Computed values

With r2SCAN+rVV10, we obtain for R-3c LaAlO3(11-20) on I-42d CuGaS2(110) a work of separation W_sep of 1.34 J/m2, a shortest distance across the interface of 1.89 Å and an interface dipole potential of -1.33 eV.

Calculations on a film of RuAl(110) on NbC(110) with r2SCAN+rVV10 yield a work of separation W_sep of 4.14 J/m2, an adhesion energy Wad (capped at twice the metal's surface energy) of 4.14 J/m2, a Young–Dupré contact angle of 57.7 ° and a separation between the metal and substrate slabs of 1.82 Å.

Calculations on a film of TiSi(001) [Pnma] on Co₂MnSn(111) [Fm3̄m] with r2SCAN+rVV10 yield a work of separation W_sep of 4.73 J/m2, a shortest distance across the interface of 2.14 Å and a Φ(TiSi) − Φ(Co₂MnSn) of -0.170 eV.

Calculations on a film of TiAlN₂(001) [P4/mmm] [rock salt (100)] on MoSe₂(0001) [P6₃/mmc] with r2SCAN+rVV10 (remark: this method failed a lab check: work of separation) yield a work of separation W_sep of 1.16 J/m2.